With hybrid DFT (HSE06), we obtain for a defect pair of vanadium at the Si position and a C interstitial in 4H-SiC (4H polytype, charge +1, spin 1, on the quasi-cubic site of Si, about C3v symmetry, nucleus: Si with 4 C at 1.85 to 1.96 Å and 1 V at 2.58 Å, 2.58 Å from the atom with the most spin, mean of 3 alike) (remark: the ground state is unsure; the isotropic part lacks core polarization) a ²⁹Si Fermi contact term of -10.2 MHz and an A_dip(²⁹Si) (A∥ = A_iso + 2A_dip) of -1.52 MHz.